Simulation summary

Task: estimate the the Wannier-Mott model (on r2SCAN's masses and permittivity) result for Bi2MgS4 (Fd-3m, No. 227) (remark: by the Wannier-Mott model).
Answer: computed binding energy of the exciton that the optical gap counts 0.08 eV

Task: estimate the the Wannier-Mott model (on r2SCAN's masses and permittivity) result for AgMg2GaSe4 (Pmn21, No. 31) (remark: by the Wannier-Mott model).
Answer: computed binding energy of the exciton that the optical gap counts 0.06 eV

Task: estimate the the Wannier-Mott model (on r2SCAN's masses and permittivity) result for ZnBe4Se5 (P21, No. 4) (remark: by the Wannier-Mott model).
Answer: computed binding energy of the exciton that the optical gap counts 0.14 eV

Q: What does the Wannier-Mott model (on r2SCAN's masses and permittivity) give for Sn2GeO6 (P42/mnm, No. 136) (remark: by the Wannier-Mott model)?
A: The computed binding energy of the exciton that the optical gap counts is 0.15 eV.

Task: estimate the the Wannier-Mott model (on r2SCAN's masses and permittivity) result for Al2Ge5O13 (P2/m, No. 10) (remark: by the Wannier-Mott model).
Answer: computed binding energy of the exciton that the optical gap counts 0.30 eV

Q: What does the Wannier-Mott model (on r2SCAN's masses and permittivity) give for LiIn5Se8 (F-43m, No. 216) (remark: by the Wannier-Mott model)?
A: The computed binding energy of the exciton that the optical gap counts is 0.01 eV.

Task: estimate the the Wannier-Mott model (on r2SCAN's masses and permittivity) result for T2-MgAl2C2 (remark: by the Wannier-Mott model).
Answer: computed binding energy of the exciton that the optical gap counts 0.07 eV

Task: estimate the the Wannier-Mott model (on r2SCAN's masses and permittivity) result for BSe (P63mc) (remark: by the Wannier-Mott model).
Answer: computed binding energy of the exciton that the optical gap counts 0.08 eV